Calculated properties

gaseous ReO3Me⁻, doublet, anion of: methyltrioxorhenium
functional: ωB97X-D3(BJ)
shortest center-to-ligand Re-O distance: 1.732 Å
longest Re–O distance from the central atom to a ligand: 1.775 Å
distance between the rhenium and carbon atoms: 2.107 Å
minimum bond angle θ(C–Re–O): 93 degrees
maximum C–Re–O valence angle: 107 degrees
min ∠O-Re-O: 111 degrees